r2SCAN run on YMgO [Cmce] finished: L* (CIELAB colour) = 87, a* value = 0.00, b* = 0.00, CIELAB chroma C* = 1
r2SCAN run on Ba2Au4InSn3 [P-4m2] finished: L* (CIELAB colour) = 79, a* value = 3, b* = 4, CIELAB chroma C* = 5